DFT results

| Crystal | System | Theory | Remark | Result |
|---|---|---|---|---|
| pseudomorphic Mo on V(110) | - | r2SCAN+rVV10 | this method missed its lab check on wetting; the program warned about an electronic state; the slab's magnetism may be an artefact | wetting energy per atom for monolayer 1 (relative to unstrained bulk metal, negative if wetting is favorable) -0.08 eV; Δγ for the first monolayer, bulk-metal reference -0.20 J/m2; cohesive energy per atom of the first monolayer on the substrate, including film–substrate bonding, vs. free atoms (positive = bound) 6.07 eV; energy per atom to bury the first monolayer beneath the top substrate layer 0.11 eV |
| substitutional nitrogen impurity (N_O) in an amorphous oxide of In and Zn in the atomic ratio 1:5 | average of 3 substituted O sites with 2 In and 2 Zn neighbors | DFT-HSE06 | a learned potential made the glass; not checked against measurements, and a related check on crystals missed | charge-state transition level (+/-) referenced to the VBM 1.48 eV |
| Mg and Ti co-doped wurtzite AlN (8.33% and 8.33% of cation sites, respectively) | (0001) layer biaxially strained by +2%, one Al40Mg4Ti4N48 quasirandom cell, no configurational averaging | r2SCAN+rVV10 | - | average Bader charge of Al 2.50 e; average Bader charge of Mg 1.70 e; average Bader charge of Ti 2.05 e; average Bader charge of N -2.39 e |
| monolayer MoS2 | etch step ClF3(g) → ClF2 (near the surface, with no covalent bond to it) + F (on 1 S), where the ClF2 is held as an anion (ClF3 breaking its Cl-F bond), cell area 1.40 nm² | HSE06-D3(BJ)//r2SCAN+rVV10 | not checked against measurements | barrier height measured from the adsorbed state 0.74 eV; E_TS − E_separated reactants 0.43 eV; E_a,rev 0.79 eV; effective barrier, defined as the largest rise from any state to a later state 0.74 eV |